MgZn2Ir (Fm-3m) by optB88-vdW => mean density of states in a window of roughly ±0.2 eV centred on E_F 0.375 states/eV per atom, average Fermi velocity 8.304 10⁵ m/s
RhCaN (P42/mmc, no. 131) by PET-OMAD-S (machine-learned potential) => shear modulus (VRH average) 48.25 GPa, E_VRH 124.5 GPa, C11 355.4 GPa, C12 71.81 GPa, C13 71.32 GPa, C33 64.17 GPa
PdNb5 (Cmmm, no. 65) by HSE06 => mean density of states in a window of roughly ±0.2 eV centred on E_F 0.644 states/eV per atom
GaB2N2P (I-4m2, no. 119), on the lattice of AlB2N2P by PBE0 => calculated smallest direct gap 2.703 eV